{"compound": "NiV2S6", "space_group": "C2/m", "method": "r2SCAN+rVV10", "single-crystal elastic constant C46 [GPa]": -3.4}
{"compound": "Ga₂InCuLa", "space_group": "#44", "method": "r2SCAN meta-GGA", "single-crystal elastic constant C11 [GPa]": 140, "single-crystal elastic constant C12 [GPa]": 39.3, "single-crystal elastic constant C13 [GPa]": 61.3, "single-crystal elastic constant C22 [GPa]": 119, "single-crystal elastic constant C23 [GPa]": 72.0, "single-crystal elastic constant C33 [GPa]": 120}
{"compound": "Pt₃CaSi₂", "space_group": "#12", "method": "r2SCAN meta-GGA", "single-crystal elastic constant C11 [GPa]": 198, "single-crystal elastic constant C12 [GPa]": 135, "single-crystal elastic constant C13 [GPa]": 119, "single-crystal elastic constant C22 [GPa]": 227, "single-crystal elastic constant C23 [GPa]": 85.4, "single-crystal elastic constant C33 [GPa]": 188}
{"compound": "Hg₃SeS₂", "space_group": "#9", "method": "r2SCAN+rVV10", "single-crystal elastic constant C44 [GPa]": 11.2, "single-crystal elastic constant C55 [GPa]": 11.1, "single-crystal elastic constant C66 [GPa]": 15.8, "single-crystal elastic constant C15 [GPa]": 6.4, "single-crystal elastic constant C25 [GPa]": -6.3, "single-crystal elastic constant C35 [GPa]": -0.2}
{"compound": "Mn₈Ge₂B₃", "space_group": "#59", "method": "r2SCAN meta-GGA", "single-crystal elastic constant C44 [GPa]": 92.3, "single-crystal elastic constant C55 [GPa]": 105, "single-crystal elastic constant C66 [GPa]": 133}
{"compound": "BaCrO3", "space_group": "C2221", "method": "r2SCAN+U", "single-crystal elastic constant C11 [GPa]": 247, "single-crystal elastic constant C12 [GPa]": 79.4, "single-crystal elastic constant C13 [GPa]": 63.3, "single-crystal elastic constant C22 [GPa]": 246, "single-crystal elastic constant C23 [GPa]": 64.5, "single-crystal elastic constant C33 [GPa]": 304}
{"compound": "Rh₂HfY", "space_group": "#123", "method": "r2SCAN meta-GGA", "single-crystal elastic constant C11 [GPa]": 221, "single-crystal elastic constant C12 [GPa]": 119, "single-crystal elastic constant C13 [GPa]": 116, "single-crystal elastic constant C33 [GPa]": 211, "single-crystal elastic constant C44 [GPa]": 45.0, "single-crystal elastic constant C66 [GPa]": 20.9}
{"compound": "Zn₄Au₃Cu₂", "space_group": "#12", "method": "r2SCAN meta-GGA", "single-crystal elastic constant C46 [GPa]": 2.7}